wurtzite-type GaN with lanthanum substituted on 8.33% of the cation sites, (0001) film, biaxial strain ε = -1%, one Ga44La4N48 quasirandom cell, no domain walls by r2SCAN+rVV10 (remark: not checked against measurements) -> piezoelectric stress constant e33 0.79 C/m2, piezoelectric stress constant e31 -0.57 C/m2, piezoelectric stress constant e15 -0.44 C/m2, piezoelectric modulus e31,f of a laterally clamped film -0.82 C/m2
gas-phase dissociative electron attachment e⁻ + AlMe3(NHMe2) → AlMe3⁻ + HNMe2 by B2GP-PLYP-D3(BJ)//ωB97X-D3(BJ) (remark: not checked against measurements) -> 0 K thermochemical threshold energy 1.30 eV
W(110) (clean surface), reaction Mo(PhEt)2 → C16H19Mo* + H* (by C-H scission; Mo(PhEt)2 = bis(ethylbenzene)molybdenum) at a full inhibitor layer of butanethiol (bound by BuSH → C4H9* + S* + ½ H2; 2.7 per nm²), less one molecule per cell,, A = 1.48 nm², P = 10 Pa by transition-state theory on rev-vdW-DF2//r2SCAN+rVV10 (remark: not checked against measurements; a structure isn't fully relaxed; with estimated vibrations) -> log10 γ (γ = reaction probability per collision) at 250 °C 0.0
Ir(111)-(2×2) with 0.25 ML of O in fcc sites, C atom (bonded to 2 H and 2 C; one of 2 alike) of intact adsorbed BuSH, 0.98 nm⁻² coverage by PBEsol ΔSCF on r2SCAN+rVV10 geometries (remark: not checked against measurements; the hole is probably overscreened in this small cell) -> core-level C 1s binding-energy shift (relative to C bonded to 2 H and 2 C in gaseous BuSH, 1.52 and 1.53 Å from its heavy neighbours, after adding the adsorbate-free surface's work function) -0.62 eV
borosilicate glass B-O scission by OH⁻ (aqueous, cluster model BF2-OSi(OH)3), 3 additional explicit water molecules, 1 M etchant, associative mechanism by LC-ωPBE-D3(BJ)/SMD//B3LYP-D4 (remark: this method missed its lab check; no saddle was found, so a constrained structure stands in for it) -> free energy of TS1 with respect to the isolated reactants at 25 °C (B–O formation with 2 H transfers) -14.9 kJ mol⁻¹, Gibbs free energy change ΔG on going from the separated reactants to the second TS (B–O scission) at 25 °C -14.5 kJ mol⁻¹
Si-terminated (112) slab of tetragonal MoSi2 with Zn substituted at one Si site 0.5 Å below the surface by rev-vdW-DF2 (remark: this method missed its lab check on pure metals) -> substitutional energy of Zn at the Si site (μ_Zn and μ_Si from the pure solids) 0.22 eV, segregation energy relative to the equivalent site 4.4 Å below the surface (negative if this site is favored) -0.97 eV
gas-phase dissociative ionization e⁻ + Al(iBu) → Al + iBu⁺ (rearranged) + 2 e⁻ by B2GP-PLYP-D3(BJ)//ωB97X-D3(BJ) (remark: not checked against measurements) -> 0 K thermochemical threshold energy 9.22 eV
NbN (Fm-3m), in shear on (111) along [11-2], other stresses relaxed by r²SCAN (remark: in r2SCAN the structure is unstable, or nearly so, even before it's strained) -> strain energy at 1.4% shear strain 0.9 meV per atom, strain energy at 3.5% shear strain 5.5 meV per atom, strain energy at 7% shear strain 22.0 meV per atom, strain energy at 8.8% shear strain 33.3 meV per atom, strain energy at 9.4% shear strain 37.7 meV per atom, strain energy at 10.5% shear strain 45.3 meV per atom
wurtzite-type GaN with boron substituted on 2.08% of the cation sites, zero stress, one Ga47BN48 SQS supercell, coherent switching path through the planar layered-hexagonal structure by r2SCAN+rVV10 (remark: this method missed its lab check; real films switch at far lower fields) -> forward-switching intrinsic E_c, from the steepest gradient of the energy–polarization path 37.6 MV/cm, intrinsic switching field from the maximum slope of the energy path, backward 37.6 MV/cm
reaction Ir(cod)* → Ir(cyclo[CCH2CH2CHCHCH2CH2CH])* + H* on Si-terminated IrSi(011) (axes b < a < c), cod: 1,5-cyclooctadiene by rev-vdW-DF2 (remark: this method puts whole depositions too far uphill) -> ΔE_rxn (species adsorbed separately) 0.27 eV
XeF2 on TiN(111) terminated by a complete O layer in the following N positions, with H on one third of the O, coverage 1.08 per nm², reacted: split into Xe (unbound) and 2 × F (on Ti), 2 Xe-F bonds opened by vdW-DF2 (remark: not checked against measurements; an idealized termination) -> ΔE_ads, reactive, from the gas phase (exothermic < 0) -7.22 eV
amorphous SiO2 surface model (OH coverage = 4.1 nm⁻²), band of the scissor of SiH2 bonded to two O (one mode per cell) at the reacting site after the step O-H* + O-SiH3* → (O)2SiH2* + H2 (earlier: SiH3(NiPr2) binds at O-H and loses NiPr2 as HNiPr2), 1.5 nm² surface cell by rev-vdW-DF2 (remark: such values missed their lab check in r2SCAN+rVV10; one small patch, and a learned potential made the glass; the product may have lower forms) -> ω_harm 960 cm^-1